First-principles data

HSE06+rVV10 on r2SCAN+rVV10 geometries predicts that one Ga atom on a free-standing trigonal-prismatic (1H) WS₂ monolayer missing two adjacent S atoms from its upper face (deposited from above, final relaxed position, 79 atoms in the periodic sheet) has an E_HOMO vs. vacuum level on the side with the atom of -5.42 eV and a lowest unoccupied level relative to vacuum on the atom side of -4.50 eV.

r2SCAN on r2SCAN+rVV10 geometries predicts that the reaction Ti-O + H2S → Ti-SH + H-O of one molecule with one Ti-O bond in a-TiO₂ (on average for 3 bonds taken as representative) (remark: the same calculation in r2SCAN+rVV10 missed its lab check on reaction energies; a learned potential made the glass; the search is unsure in glasses with a metal; many such bonds gave no path; at some sites the attacked bond doesn't fully break; at some sites it includes a lasting rearrangement of the glass) has a reaction energy relative to the gas-phase molecule and the pristine glass (negative = exothermic) of 2.46 eV.

rev-vdW-DF2 predicts that the band of the Ge-H stretch of GeH bonded to Ge and two Si (one mode per cell) at the reacting site before the step CH3* + H* → CH4(g) (at two bonded surface atoms (Ge-CH3 and Ge-H)) on otherwise H-covered Si(110) (1.3 nm² cell) has a harm. freq. of 1966 cm-1.

r2SCAN+rVV10//rev-vdW-DF2 gives OH* on Rh(211) at an acac precoverage of 1.7 nm⁻² (1.78 nm² cell, acac: acetylacetonate) (remark: the same calculation in rev-vdW-DF2 missed its lab check on clean surfaces; the slab's lower magnetic state isn't used) an energy of formation from H₂O(g) and H₂(g) of -0.68 eV.